Calculated properties

Formula & Space group & System & Method & Remark & Result \\
\hline
NbTi$_{3}$Si$_{2}$Ge$_{2}$ & Pm, no. 6 & - & DFT-PBEsol & - & minimum optical phonon frequency ω$_{min}$ at the Γ point (imaginary modes negative) 121.3 cm-1; total EPC strength λ 0.329; electron mean free path λ (300 K) 5.719 nm \\
ordered SnS$_{0.4}$Se$_{0.6}$ & R$\bar{3}$m, no. 166 & at the lattice parameters of Pb$_{5}$S$_{2}$Se$_{3}$ & HISS+SOC & doubtful: the gap is so narrow that the bands may be crossed or inverted & calculated smallest direct gap 0.055 eV \\